DFT results

- HfMnIr$_{2}$Co$_{2}$Ga$_{2}$ [P$\bar{4}$m2, tetragonal]: PBEsol magnetization M 0.63 μB per atom
- Mg-Pd-Ag compound Mg$_{4}$PdAg$_{2}$ [R$\bar{3}$m, rhombohedral]: MACE-MPA-0 (machine-learned potential) bulk modulus 52 GPa
- NiAs-type PdTe, +0.75% shear strain between [1-100] and [0001]: PBEsol+SOC DOS near E$_{F}$ (about ±0.2 eV) 0.500 states/eV per atom, average v$_{F}$ 5.581 10⁵ m/s
- Cu2HgSiSeS2Te [Cm]: PBEsol (remark: without LO-TO splitting) highest phonon wavenumber at q = 0 (without LO–TO splitting) 445 1/cm